DFT results

compound  space group  system  functional  remark  electron effective mass [electron masses]  experiment
BaSrO4  Pmmn  2 + 2 superlattice  DFT (PBEsol)  -  0.58  -
ordered Si0.5Ge0.5S2  Pccm  1:1 superlattice  DFT-LDA  -  0.63  -
LiSbSe2  Pmmn  -  DFT (r2SCAN)  doubtful  0.05  -
ordered Sc0.5In0.5N  P3m1  2:2 superlattice  DFT (PBEsol)  -  0.20  -
ordered In0.25Ga0.25Al0.5P  P-4m2  1:1 superlattice  DFT (r2SCAN)  doubtful  0.32  -
SiSe2  Ibam  -  PBE+D3(BJ)  -  0.57  -
wurtzite AlSb  P63mc  -  PBE+D3(BJ)  -  0.16  AlSb (F-43m): electron mass = 0.3 m_e (optical)
Mg3O2S  P-3m1  -  DFT (PBE)  -  0.29  -
Na2BiSbS3Te  Cm  2:2 superlattice  DFT (PBE)  -  0.22  -
hexagonal Gd2O3  P-3m1  -  DFT (PBEsol)  -  3.08  -
Ti2PdPtGeSi  P-4m2  2:2 superlattice  DFT (PBE)  doubtful  0.56  -
ordered Mg0.5Zn0.5S0.75Se0.25  Cm  4:4 superlattice  DFT (PBE)  -  0.20  -
lanthanum tantalum oxide (LaTaO4)  C2/c  -  SCAN  doubtful  1.28  -
ordered Ba0.5Sr0.5Cd2As2  P-3m1  1:1 superlattice  GLLB-SC  -  0.08  -
KLiTaNbO6  R3  1 + 1 superlattice  r²SCAN+D3(BJ)-ATM  doubtful: the result may have an error that comes from the set-up or the analysis  1.01  -
AlGaN2  P-6m2  1 + 1 superlattice  GLLB-SC  -  0.22  -
scandium aluminum indium nitride (Sc4AlInN6)  Pmmm  1:1 superlattice  DFT (PBE)  doubtful  0.37  -
Sn2Pb2SSe3  Pm  2 + 2 superlattice  DFT (r2SCAN)  -  0.24  -
ordered In0.5Ga0.25Al0.25As  P-4m2  -  DFT (PBEsol)  doubtful: the gap is so narrow that the bands may be inverted  0.02  -
K2SnGeSb2  P3m1  1 + 1 superlattice  TPSS  doubtful: the gap is so narrow that the bands may be inverted  0.21  -
Al3SbAs2  P3m1  -  DFT (PBE)  -  0.09  -
ordered Mg0.5Cd0.5SiP2  I-4  -  DFT (PBEsol)  -  0.41  -
ordered GeS0.25Se0.25Te0.5  Pm  -  DFT-LDA  doubtful: the gap is so narrow that the bands may be inverted  0.29  -
ordered SrZr0.5Ti0.5O3  P4/mmm  2:2 superlattice  DFT (PBEsol)  -  0.64  -